Computed values

Cd2La3Pt4Zn2 (Imm2, orthorhombic) by PBEsol → ΔH_f -0.77 eV/atom
MgPb4S2Se3 (R3m, rhombohedral) by HSE06 → ΔH_f -0.73 eV/atom
HgInPSe (R3m, rhombohedral) by WC (remark: doubtful: it includes the strain energy of another functional's geometry) → ΔH_f -0.26 eV/atom
BaFSbSe2 (P21/c, monoclinic), nanosheet, 1 layer by rVV10 → ΔH_f -1.75 eV/atom
Sc4CoRh5Sn4 (Pm) by HSE06 → ΔH_f -0.98 eV/atom
Ba2PdSn6 (P-3m1, trigonal) by HSE06 (remark: doubtful: it includes the strain energy of another functional's geometry) → ΔH_f -0.57 eV/atom
CaGe2Rh2 (I4/mmm, tetragonal) by r²SCAN-L (remark: doubtful: it includes the strain energy of another functional's geometry) → ΔH_f -0.79 eV/atom
ordered SrAs1.5P1.5 (Cm, monoclinic) by PBEsol → ΔH_f -0.61 eV/atom
HfPt2Se3Te3 (Cm, monoclinic), nanosheet, 1 layer by r²SCAN+D3(BJ) → ΔH_f -0.60 eV/atom
Pb3SnSe3Te (P4mm) by PBEsol → ΔH_f -0.47 eV/atom
HfTiS2Se2 (Pm) by r²SCAN+D3(BJ) → ΔH_f -1.57 eV/atom
Be2AlGaSi2N6 (P1) by mBEEF → ΔH_f -1.26 eV/atom
Bi3In4SbSn4 (P-43m, cubic) by r2SCAN → ΔH_f 0.15 eV/atom
Cu3IrNbRu3 (P3m1, trigonal) by vdW-DF-cx (remark: doubtful: it includes the strain energy of another functional's geometry) → ΔH_f 0.03 eV/atom
AgGaTe4Zn2 (Pm, monoclinic) by PET-MAD-S 1.6 (machine-learned potential) → ΔH_f -0.41 eV/atom
BiGaSn (I4mm, tetragonal) by HSE06 (remark: doubtful: it includes the strain energy of another functional's geometry) → ΔH_f 0.15 eV/atom
Co11Pb5 (Pm-3m) by LDA → ΔH_f 0.55 eV/atom
CuMgSb (P63mc, hexagonal) by PBEsol → ΔH_f -0.23 eV/atom
AuCu (Pm-3m, cubic) by rev-vdW-DF2 (remark: doubtful: it includes the strain energy of another functional's geometry) → ΔH_f -0.05 eV/atom [measured: AuCu (phase not stated): formation enthalpy -4.46 kcal/mol, or -0.0967 eV/atom (298.15 K)]
CdPb2Te3 (Immm, orthorhombic) by HSE06 (remark: doubtful: it includes the strain energy of another functional's geometry) → ΔH_f -0.43 eV/atom
PoSe3 (Im-3m) by PBEsol → ΔH_f 0.09 eV/atom
Ir5Pt (Cmmm, orthorhombic) by MACE-MPA-0 (machine-learned potential) → ΔH_f 0.04 eV/atom
Ni5Sn (Cmmm, orthorhombic) by r2SCAN (remark: doubtful: it includes the strain energy of another functional's geometry) → ΔH_f -0.05 eV/atom
BaNiSn (P213, cubic) by PBEsol → ΔH_f -0.47 eV/atom